DFT results

## CoCu (space group P4/nmm, No. 129), superlattice with 2/2 periodicity
PET-OMat-S (machine-learned potential) results
bulk modulus B: 162 GPa

## Y2ScInN4 (space group R-3m, No. 166), superlattice with 2/2 periodicity
PET-MAD-S 1.6 (machine-learned potential) results
formation energy per atom: -1.53 eV atom⁻¹

## PbTiO3 (space group Amm2, No. 38)
DFT-PBE results
computed energy gap: 1.78 eV

## Co2Ni2Si3Ge (space group Pm, No. 6), superlattice with 1/1 periodicity
DFT-PBE results
electronic density of states near the Fermi level (within about 0.4 eV): 0.382 states/eV per atom

## CeYCu4Si2Ge2 (space group P4mm, No. 99), superlattice with 1/1 periodicity
DFT-PBE results
formation energy per atom: -0.54 eV atom⁻¹

## InSe, 2D sheet, 180°-twisted bilayer, Se-on-Se stacking
PBE+D3(BJ) results
a-axis lattice constant: 4.024 angstrom
average nearest-neighbour interatomic distance: 2.661 angstrom
z_max − z_min of the atomic positions: 14.48 angstrom
distance between the centres of the two layers: 9.088 angstrom

## SnTiSe4 (space group I-4, No. 82)
WC results
computed energy gap: 0.45 eV

## VW (space group P4/nmm, No. 129), superlattice with 2/2 periodicity
DFT-PBE results
ρ × λ parallel to the c axis: 6.202 10⁻¹⁶ Ω m²